First-principles data

crystal, symmetry, system, functional, ionization potential [eV]
KInTe₂ (potassium indium telluride), No. 140, "(211)-oriented surface, outermost layer KIn, subsurface Te, from the bulk band edges", HSE06, 5.04
matlockite-type barium fluorochloride, No. 129, "(100)-oriented surface, outermost layer a half layer of BaClF, subsurface BaClF, from the bulk band edges", r2SCAN, 6.63
Gd₄Al₄O₁₁ (gadolinium aluminum oxide), No. 6, "(100)-oriented surface, outermost layer 2 O, subsurface Gd₂Al₂, from the bulk band edges", r2SCAN, 3.67
K2NaNiF6, I4/mmm, "(110) surface, ending in NaNiF4 over F, from the bulk band edges", HSE06, 7.78
Sr₁₆Cu₈O₂₃ (strontium copper oxide), No. 2, "(11̄0)-oriented surface, outermost layer Sr₈O₈, subsurface Cu₈O₇, from the bulk band edges", r2SCAN, 2.31
SiB₃ (silicon triboride), No. 74, "(011)-oriented surface, outermost layer 2 B, subsurface SiB₃, from the bulk band edges", HSE06, 6.71
C₃H₉AsN₆O₄, No. 2, "(011)-oriented surface, outermost layer H, subsurface H₂O₂, from the bulk band edges", HSE06, 6.93
C₂H₇GdO₈S, No. 2, "(010)-oriented surface, outermost layer H (out of HO), subsurface C (out of CH₂O), H₂O (out of CH₂O), H, C, O (out of HO) and H, from the bulk band edges", r2SCAN+rVV10, 7.04